With r2SCAN+rVV10, we obtain for Sr4BiTe2Br (space group I4/mmm, #139) an in-plane (ab) electron effective mass of 0.35 m_0 and an electron effective mass along c of 0.37 m_0.